corundum (Al2O3), Mg incorporated on the Al sublattice next to Zr incorporated on the Al sublattice, charge +1, spin 1/2, about C1 symmetry, nucleus: Al with 6 O at 1.85 to 1.96 Å, 1.94 Å from the atom with the most spin by DD-PBE0 on HSE06 geometries -> quadrupole coupling eQVzz/h of ²⁷Al 4.35 MHz, net spin on the atom (in its Voronoi cell) -0.005 electrons
wurtzite AlN, S incorporated on the N sublattice next to Ti incorporated on the Al sublattice, charge 0, spin 1, about C3v symmetry, nucleus: Al with 4 N at 1.84 to 1.91 Å, 3.19 Å from the atom with the most spin, mean of 6 alike by PBEsol on HSE06 geometries -> quadrupole coupling eQVzz/h of ²⁷Al -3.73 MHz, net spin on the atom (in its Voronoi cell) 0.015 electrons